DFT results

gas-phase dissociative ionization e⁻ + GeMe3F → GeMe2F + CH3⁺ + 2 e⁻ / r²SCAN-D4//ωB97X-D3(BJ) (remark: not checked against measurements) / thermochemical threshold at 0 K 13.35 eV
unpassivated silicon (100) in the p(2×2) tilted-dimer structure, surface Si atom (bonded to 3 Si, and to Zn of the adsorbate; 0.2 Å below the adsorbate-free surface's top heavy atom) beside reacted ZnMe2 (split into CH3Zn (on Si) and CH3 (on Si)), adsorption density 0.85 nm⁻² / PBEsol ΔSCF on r²SCAN+rVV10 geometries (remark: its lab check passed, but had no case like this; other products may be lower) / Si 2p3/2 XPS binding energy referred to the vacuum level of the surface before adsorption and calibrated to a single measured peak 104.06 eV / Si 2p3/2 BE shift from the substrate signal -0.28 eV
bare Cu(111) slab, H2O adsorbed on a full inhibitor layer of HCOOH (bound by HCOOH → CHO2* + ½ H2; 6.7 per nm²), 1.48 nm² periodic slab model / rev-vdW-DF2//r²SCAN+rVV10 (remark: r2SCAN+rVV10 missed its lab check on layers' densities and losses; includes a rearrangement of the surface) / E_ads of the molecule (negative = bound) -0.58 eV
cyclo[CH2CH2CH2CH2CH2] adsorbed on N/Ti-terminated TiN(100) / detailed balance with unit sticking on rev-vdW-DF2 (remark: this method missed its lab check on binding energies) / log10(kd/s⁻¹) for desorption at 200 °C 11.5 / log10(kd/s⁻¹) for desorption at 300 °C 12.2 / log10(kd/s⁻¹) for desorption at 400 °C 12.6
2H-molybdenum diselenide [P6_3/mmc, hexagonal], hafnium-for-molybdenum substitution (Hf_Mo) / G0W0@r²SCAN + r²SCAN+rVV10 relaxation energies (remark: spin-orbit coupling matters here, and is left out; less sure for a partly filled d or f shell; not converged with the cell's size; not checked against measurements) / double acceptor level (-/2-) above Ev 0.70 eV
a-SiO2 with a surface OH coverage of 4.1 per nm², reaction [C7H17NO2Si]H* + Ru(EtCp)2 → [C7H17NO2Si]Ru(EtCp)* + EtCpH (Ru(EtCp)2 = bis(ethylcyclopentadienyl)ruthenium) at a full inhibitor layer of (3-aminopropyl)triethoxysilane (bound by APTES + H* → SiC7H18NO2* + C2H6O; 1.4 per nm²), 1.45 nm² periodic slab model / optB88-vdW//r²SCAN+rVV10 (remark: not checked against measurements; one patch of a glass that a learned potential made; the slab has a lower form) / reaction energy with the products still adsorbed, referenced to the separated reactants 0.94 eV
isolated neutral Ta–Ir atom pair, lowest unrestricted SCF solution located / scalar-relativistic Hartree-Fock (remark: unlike r2SCAN's) / N↑ − N↓ at 0.45 Å separation 0.00 / N↑ − N↓ at 0.8 Å separation 4 / N↑ − N↓ at 0.9 Å separation 4 / N↑ − N↓ at 1 Å separation 4 / N↑ − N↓ at 1.1 Å separation 4 / N↑ − N↓ at 1.2 Å separation 4
monoclinic (P21/c) HfO2 with Sc on 12.5% of the cation sites and compensating vacancies on 3.12% of the O sites, stress-free, one quasi-random Hf28Sc4O62 cell / r²SCAN+rVV10 (remark: not checked against measurements) / relative energy with respect to the ferroelectric Pca2_1 phase -41.5 meV per formula unit
SiH4 adsorbed on 4H-SiC(000-1), with one H on each top C atom, coverage 1.02 per nm², intact / r²SCAN+rVV10 / sum of the net atomic Bader charges over the adsorbate 0.00 e / shift in the local vacuum level above the surface upon adsorption 0.00 eV
gaseous Co(OMe)2, name: dimethoxocobalt / binary-encounter-Bethe (BEB) theory on Hartree-Fock orbitals with an ωB97M-V threshold (remark: not checked against measurements; Hartree-Fock's electronic state may differ from DFT's) / kiz (Maxwellian, Te = 2 eV) 2e-16 m³/s / kiz (Maxwellian, Te = 3 eV) 1.7e-15 m³/s / kiz (Maxwellian, Te = 5 eV) 1.2e-14 m³/s / kiz (Maxwellian, Te = 10 eV) 6.9e-14 m³/s
an isolated pair of neutral Ne and Al atoms, lowest electronic state found, spin-unrestricted / scalar-relativistic r²SCAN (remark: the basis may hold a barely bound electron too tightly) / N↑ − N↓ at 0.125 Å separation 1
amorphous In-Ga-Zn oxide (In:Ga:Zn = 2:3:1), In atom (neighbours O at 2.09, 2.12, 2.19 and 2.39 Å; nearest metal Zn at 2.77 Å; 1.88 Å from the defect) with the most spin in its sphere at an O vacancy (charge +1; the missing O was bonded to 2 In, 1 Ga and 1 Zn; nearest metals Zn at 1.6 Å, In at 1.9 Å, In at 2.4 Å, Ga at 2.6 Å and Ga at 3.7 Å) / HSE06 on r²SCAN geometries (remark: a learned potential made the glass; it may ionize in a larger cell; this form is never the stable one in HSE06) / Ns↑ − Ns↓ in the atom's PAW sphere 0.207 electrons / p-orbital spin population in the atom's PAW sphere 0.081 electrons / l = 2 spin population in the atom's PAW augmentation sphere 0.004 electrons
surface decomposition of AlHCl2* to AlHCl* + Cl* on the Al termination of Al3Ti(110) / harmonic transition-state theory on r²SCAN+rVV10//rev-vdW-DF2 (remark: the same calculation in rev-vdW-DF2 missed its lab check on barriers) / log10 of the rate constant of the forward reaction in s⁻¹ at 200 °C 9.0 / log10 of the rate constant of the forward reaction in s⁻¹ at 300 °C 9.7 / log10 of the rate constant of the forward reaction in s⁻¹ at 400 °C 10.2 / 300 °C reverse rate constant per site at unit coverages, log10(k/s⁻¹) 12.0 / log10 of the reaction probability per gas-surface collision at 300 °C 0.0
amorphous In-Ga-Zn-O (In:Ga:Zn = 5:1:6), O atom (bonded to 1 Ga and 2 Zn; to 1 Ga and 3 Zn without the defect; 1.59 Å from the defect) at interstitial H (charge +1; as a hydroxyl; nearest metals Zn at 2.5 Å, In at 2.5 Å, Ga at 2.6 Å, Zn at 2.7 Å and Zn at 3.0 Å) / r2SCAN (remark: such values missed their lab check; a learned potential made the glass; includes a lasting rearrangement of the glass) / ¹⁷O C_Q 2.58 MHz / electric field gradient asymmetry parameter 0.71
the aqueous reaction H3PO4 + H6N2O2Si2 (SMILES O[Si]1(O)N[SiH2]N1) → Si(OH)2(NHSiH2NH2)(OP(O)(OH)2), undissociated molecules at 1 mol/L in pure water, no explicit solvent / LC-ωPBE-D3(BJ)/SMD//B3LYP-D4 (remark: checked against only a few measurements) / free-energy change ΔG from reactants to products at 25 °C -126.0 kJ mol⁻¹
transition state of the gas-phase ligand metathesis of SiH2Cl2 with Al(C2H5)3 yielding SiHCl2CH2CH3 and AlH(C2H5)2, along the singlet reaction coordinate / ωB97X-D3(BJ) / abs(ν_imag) 115 cm-1 / length of the extra silicon-aluminum bond connecting the two reaction partners 2.59 Å / order of the additional silicon-aluminum bond between the two reacting species from Mayer analysis 0.29 / Hirshfeld partial charge summed over the first reactant's atoms -0.13 e